With derived from Eliashberg theory (on r2SCAN's linear response, with PBEsol's spin-orbit correction), we obtain for orthorhombic Sn9Li2Rb3 [Immm, no. 71] a thermodynamic critical field at 0 K of 11 mT.

Calculations on monoclinic silicon monoselenide (SiSe) [P21/c, no. 14] (temperature: 600, bands: hse06, carriers: holes, doping: 19) with phonons at Γ and the response to a field (r2SCAN) yield a static permittivity, as AMSET was given it of 9.0 and a polar phonon's effective energy of 15 meV.

Calculations on orthorhombic Al3CuNi4 [Cmmm, no. 65] (spin-orbit: if heavy) with anisotropic Eliashberg theory in r2SCAN yield a superconducting temperature by anisotropic Eliashberg theory in r2SCAN, with any correction for spin-orbit coupling of 0.0 K.

With time-dependent r2SCAN, we obtain for MnP-type zirconium monotelluride [Pnma, no. 62] a main peak of electron energy loss by TDDFT of 18.0 eV.